At the HSE06+D3(BJ)//r²SCAN+rVV10 level, a single Pd adatom on monolayer MoTe2 (unreacted with the surface) (remark: the same calculation in r2SCAN+rVV10 missed its lab check) shows an energy released on adsorbing a free atom from vacuum (positive if exothermic) of 2.64 eV.